Calculated properties

α-cristobalite SiO2(101) with 4.9 single silanols per nm², band of the Si-O stretch of OH bonded to Si (mixed with the bend of OH bonded to Si; motion of the slab's own bonds; the lower in wavenumber of 2 such; 3 modes per cell) at the reacting site before the step O-HfCl3* + glycol → O-HfCl2(OCH2CH2OH)* + HCl (earlier: HfCl4 binds at O-H and loses Cl as HCl), 1.6 nm² cell by PBEsol => average length of the stretching bonds 1.639 Å
amorphous InGaZnO4 surface carrying 6.9 × 10¹⁴ OH/cm², band of the Sn-O stretch of O bonded to Ga, In and Sn (mixed with the In-O stretch of O bonded to Ga, In and Sn; Ga-O stretch of O bonded to Ga, In and Sn; one mode per cell) at the reacting site after the step O-SnMe3* + H2O → O-SnMe2(OH)* + CH4 (earlier: SnMe4 binds at O-H and loses Me as CH4), 1.2 nm² cell by rev-vdW-DF2 (remark: one small patch, and a learned potential made the glass; the product may have lower forms) => average length of the stretching bonds 2.058 Å
hydroxylated monoclinic HfO2(-111) slab carrying 2.3 bridging and 2.3 terminal OH groups per square nanometer, band of the O-H stretch of hydrogen-bonded OH bonded to two Hf (2 modes per cell) at the reacting site before the step O-H* + SiCl4 → O-SiCl3* + HCl, 1.3 nm² cell by rev-vdW-DF2 => average length of the stretching bonds 1.012 Å
(0001)-oriented β-Si3N4 with 6.0 NH2 and 6.0 NH surface species per nm², band of the Si-N stretch of NH2 bonded to Si (mixed with the motion of the slab's own bonds; 4 modes per cell) at the reacting site before the step Ru(chd)(CO)3 → Ru(chd)(CO)2* + CO (chd = 1,3-cyclohexadiene), 1.5 nm² cell by PBEsol => average length of the stretching bonds 1.732 Å
H-terminated Si(111) (one H per surface Si atom), band of the antisymmetric Si-C stretch of CH3 bonded to Si (mixed with the rock of CH3 bonded to Si; 2 modes per cell) at the reacting site after the step Si-H* + SiMe3(NMe2) → Si-SiMe3* + HNMe2, 1.2 nm² cell by PBEsol (remark: the product may have lower forms) => average length of the stretching bonds 1.877 Å
pristine Ru(0001), band of the Ti-N stretch of N bonded to two C and Ti (one mode per cell) at the reacting site after the step Ti(NMe2)4 → Ti(NMe2)3* + NMe2*, 1.0 nm² cell by rev-vdW-DF2 (remark: the product may have lower forms) => average length of the stretching bonds 1.933 Å